* Mg₃Ag₅Sn (space group P6₃/mcm, hexagonal): r2SCAN meta-GGA L* (CIELAB colour) 90, CIELAB a* 0.00, b* 1, metric chroma C*ab 1
* Y₃AuC (space group Pnma, orthorhombic): r2SCAN meta-GGA L* (CIELAB colour) 73, CIELAB a* -2, b* 5, metric chroma C*ab 5
* Mn₂TiSi (space group P4/mmm, tetragonal): r2SCAN meta-GGA L* (CIELAB colour) 78, CIELAB a* 0.00, b* 1, metric chroma C*ab 1
* YTi₄Co₅ (space group P4/mmm, tetragonal): r2SCAN meta-GGA L* (CIELAB colour) 76, CIELAB a* 2, b* -4, metric chroma C*ab 4
* Sc₄Ni₂PtZn (space group R3̄m, rhombohedral): r2SCAN meta-GGA L* (CIELAB colour) 69, CIELAB a* 3, b* 2, metric chroma C*ab 3
* Sc₄S₃ (space group Cmmm, orthorhombic): r2SCAN meta-GGA L* (CIELAB colour) 80, CIELAB a* 0.00, b* 11, metric chroma C*ab 11
* Sr3IrGe3 (space group Cmcm): r2SCAN meta-GGA L* (CIELAB colour) 73, CIELAB a* -2, b* 5, metric chroma C*ab 5
* Hf15Zr (space group P-6m2): r2SCAN meta-GGA L* (CIELAB colour) 81, CIELAB a* -5, b* 0.00, metric chroma C*ab 5
* Sc₆RhZn₅ (space group Cmmm, orthorhombic): r2SCAN meta-GGA L* (CIELAB colour) 74, CIELAB a* 1, b* 4, metric chroma C*ab 4
* Sc4CSeS2 (space group P2/m): r2SCAN meta-GGA L* (CIELAB colour) 58, CIELAB a* -7, b* -5, metric chroma C*ab 8
* Ta₁₄NbMo (space group Cmmm, orthorhombic): r2SCAN meta-GGA L* (CIELAB colour) 71, CIELAB a* 6, b* -3, metric chroma C*ab 6
* Sr₂Pt₃AlGe₄ (space group P4̄m2, tetragonal): r2SCAN meta-GGA L* (CIELAB colour) 74, CIELAB a* 3, b* 6, metric chroma C*ab 7
* Zr₃Au₂Al₄ (space group C2/m, monoclinic): r2SCAN meta-GGA L* (CIELAB colour) 76, CIELAB a* 1, b* 5, metric chroma C*ab 5
* ZnTe (space group Cmcm, orthorhombic): r2SCAN+rVV10 L* (CIELAB colour) 67, CIELAB a* -1, b* -5, metric chroma C*ab 5
* SrPd4SnAs2 (space group P4/mmm): r2SCAN meta-GGA L* (CIELAB colour) 77, CIELAB a* 5, b* 12, metric chroma C*ab 14
* TaWMo (space group Fmm2): r2SCAN meta-GGA L* (CIELAB colour) 80, CIELAB a* 2, b* 0.00, metric chroma C*ab 2
* Ca₃In₃SnBi₂ (space group P6̄2m, hexagonal): r2SCAN+rVV10 L* (CIELAB colour) 77, CIELAB a* -3, b* -7, metric chroma C*ab 7
* LaSb₂P (space group Pm, monoclinic): r2SCAN+rVV10 L* (CIELAB colour) 78, CIELAB a* 2, b* 4, metric chroma C*ab 5
* Mg₂Au₆Sn (space group C2/m, monoclinic): r2SCAN meta-GGA L* (CIELAB colour) 87, CIELAB a* 0.00, b* 3, metric chroma C*ab 3
* MgCoGe₂ (space group Cmcm, orthorhombic): r2SCAN meta-GGA L* (CIELAB colour) 77, CIELAB a* 3, b* -1, metric chroma C*ab 3
* Ag3Al (space group Imm2): r2SCAN meta-GGA L* (CIELAB colour) 84, CIELAB a* 8, b* 1, metric chroma C*ab 8
* ZrSnGe (space group Cmcm): r2SCAN meta-GGA L* (CIELAB colour) 80, CIELAB a* -2, b* 2, metric chroma C*ab 3
* Y₂Au₄Zn₃In (space group P4̄m2, tetragonal): r2SCAN meta-GGA L* (CIELAB colour) 82, CIELAB a* 5, b* 18, metric chroma C*ab 19
* Ba₃Ag₃Zn₈ (space group Immm, orthorhombic): r2SCAN meta-GGA L* (CIELAB colour) 78, CIELAB a* 3, b* 0.00, metric chroma C*ab 3